Calculations on single Ti atom on suspended pristine single-layer 1H-MoS2, 4% biaxial tension applied with HSE06+rVV10 on r2SCAN+rVV10 geometries (remark: not checked against measurements; may not be converged; assumes that the spin changes freely) yield a barrier to pass through the sheet from its deepest site of 1.27 eV.
Calculations on a complex of a Zn dopant on an In site and an In-site vacancy in cubic In2O3 (on In bonded to 6 O at 2.18 Å on average and In bonded to 6 O at 2.19 Å on average, magnetization 4 μB per cell at charge +2 and 3 μB per cell at charge +1) with HSE06 (remark: the same atoms are lower as another defect; the spin is unsure; from an extrapolated curve; such values missed their lab check) yield a relaxation energy (charge +2, from the geometry of charge +1) of 0.88 eV and a Huang Rhys factor (charge +2, from the geometry of charge +1) of 28.
Calculations on the gas-phase dissociation CoMe(CO)3 → Co(CO)3 + CH3 with CCSD(T)//ωB97X-D3(BJ) (remark: not checked against measurements; some of this molecule's thresholds have a large triples correction; a ground state's spin is unsure; spin-contaminated) yield a bond dissociation energy at 0 K of 2.14 eV.
Calculations on a Ga atom (with a share of the trapped electrons; neighbours O at 1.87, 1.87 and 1.88 Å; nearest metal Ga at 2.44 Å; 1.56 Å from the defect) at an O vacancy (charge 0; the missing O was bonded to 2 Ga and 1 Zn; nearest metals Ga at 1.6 Å, Ga at 1.7 Å, Zn at 2.7 Å, Ga at 3.4 Å and Zn at 3.5 Å) in amorphous In-Ga-Zn oxide (In:Ga:Zn = 2:3:1) with r2SCAN (remark: not checked against measurements; a learned potential made the glass; with the core hole its sign may differ) yield an initial-state Ga 1s binding-energy shift (relative to its element's mean in the defect-free film) of 0.17 eV and an initial-state Ga 1s binding-energy shift (relative to the same atom without the defect) of 0.13 eV.